We ran r2SCAN molecular dynamics on the recoil ejection of HfF from the surface of reconstructed clean monoclinic HfO2(001) after O → 2 F replacement at a density of 11.4 per nm² (22.13 eV recoil along the outward surface normal applied to HfF as a unit, bridging ligands included, 3 Hf-O, 3 Hf-F and 1 F-Hf surface bonds, Hf 1.41 Å beneath the topmost atom, 1.06 nm² supercell, T = 0 K, single MD trajectory, fragment taken as the kicked atoms with any ligands carried along, less any that detached) (remark: may be off, as the trajectory didn't conserve energy well) and found that its fragment rise at 12.87 fs is 0.58 Å, its fragment rise at 23.47 fs is 1.02 Å, its fragment rise at 37.64 fs is 1.54 Å, its fragment rise at 53.61 fs is 2.05 Å, its fragment rise at 71.78 fs is 2.53 Å and its fragment rise at 92.08 fs is 3.00 Å.
When the recoil ejection of SiH from the surface of Si0.5Ge0.5(100)-(2×1) with one H per dimer atom plus 6.5 additional O per nm² (outward-normal kick to SiH (3× Si-O surface bonds, Si at −1.21 Å relative to the highest atom), 1.22 nm² cell area, 0 K, one trajectory, 19.42 eV recoil, fragment comprising the kicked atoms and ligands that remained bound to them, less any that dissociated) is calculated with r2SCAN molecular dynamics, the fragment rise at 4.81 fs is 0.53 Å, the fragment rise at 9.77 fs is 1.02 Å, the fragment rise at 16.8 fs is 1.56 Å, the fragment rise at 25.07 fs is 2.01 Å and the fragment rise at 47.26 fs is 2.50 Å.